First-principles data

epsilon-Ag3Sn in Pmmn, -0.75% uniaxial strain along [010] by HISS => E_strain 0.293 meV atom⁻¹, uniaxial stress (tension positive) -0.687 GPa
Zn3Hg2S2Te3 in Imm2, uniaxially strained by +2% along [100], zero transverse strain by r²SCAN => E_strain 2.896 meV atom⁻¹, uniaxial stress (tension positive) 1.676 GPa
BeZn4S3Te2 in R3m, +1% biaxial strain in the (10-10) plane by r²SCAN+D3(BJ)-ATM => E_strain 1.651 meV atom⁻¹, mean in-plane normal stress in the tension-positive convention 1.206 GPa
Au3Pt2 in R-3m, ε_biax = +1% in the (0001) plane by EAM (force field) => E_strain 2.433 meV atom⁻¹, mean in-plane normal stress in the tension-positive convention 2.182 GPa